| Compound | Method | Remark | Result |
|---|---|---|---|
| cubic RbMnF$_{3}$(100) with a cubic SrS(100) overlayer | r2SCAN+rVV10 | - | work of separation 1.33 J/m2; shortest interatomic distance across the interface 2.42 Å; interface dipole 0.324 eV |
| B1 MgO(100) with a tetragonal FeF$_{2}$(001) overlayer, coincidence cell 2 | r2SCAN+rVV10 | - | work of separation 1.02 J/m2; shortest interatomic distance across the interface 2.01 Å; interface dipole 0.824 eV |
| GaSe(0001) (P6$_{3}$/mmc) with a hexagonal SrAg$_{5}$(0001) overlayer | r2SCAN+rVV10 | this method failed a lab check: work of separation | work of separation 0.521 J/m2 |
| tetragonal CaMoO$_{4}$(001) with a rhombohedral BaTiF$_{6}$(10-10) overlayer | r2SCAN+rVV10 | - | work of separation 0.595 J/m2; shortest interatomic distance across the interface 2.34 Å; interface dipole -0.275 eV |